DFT results

Compound  Case  Functional  Remark  Electronic free energy relative to its polar form with 10×10¹³ holes per cm² [meV per 10-atom cell]  Electronic free energy relative to its polar form with 3×10¹³ holes per cm² [meV per 10-atom cell]  Electronic free energy relative to its polar form with 1×10¹³ holes per cm² [meV per 10-atom cell]  Electronic free energy relative to its polar form with no carriers [meV per 10-atom cell]  Electronic free energy relative to its polar form with 1×10¹³ electrons per cm² [meV per 10-atom cell]  Electronic free energy relative to its polar form with 3×10¹³ electrons per cm² [meV per 10-atom cell]
a CuInP2S6-type monolayer of CuGaP2S6 at the transition state of uniform polarization reversal  the polar form is taken with its dipole pointing up, doped by two symmetric gates, carriers at 300 K, atoms held fixed  GGA-PBEsol  not checked against measurements  19.43  131.48  168.80  188.41  186.13  179.38